Simulation summary

Calculations on O_i in amorphous InGaZnO₄ with a low mass density of 4.75 g/cm³ (at a site where it rests at charge 0 as a peroxide ion, with O bonded to Ga at 1.91 Å, In at 2.21 Å, and O bonded to Zn at 2.06 Å, In at 2.22 Å) with HISS (remark: a learned potential made the glass; not checked against measurements, and a related check on crystals missed; a single hole may be bound too weakly; one site in one model; a lower form of another sort isn't counted) yield a (-/0) charge transition level below the CBM of 1.12 eV, a (2-/-) charge transition level below the CBM of 1.75 eV, a (-/0) charge transition level above the VBM of 1.93 eV and a (2-/-) charge transition level above the VBM of 1.30 eV.

Calculations on a freestanding ZrO₂ membrane with (110) faces and 8 cation layers, derived from the monoclinic P21/c polymorph (with 1 HCl taken up on each face per 39 Å² cell) with r²SCAN+rVV10 (remark: not checked against measurements; sensitive to the arrangement of H; the k-mesh can miss a band edge) yield an ionisation energy I (mean of top and bottom faces) of 8.00 eV, an average electron affinity (EA) of the top and bottom surfaces of 3.87 eV and a theoretical E_gap (counting any surface states) of 4.1 eV.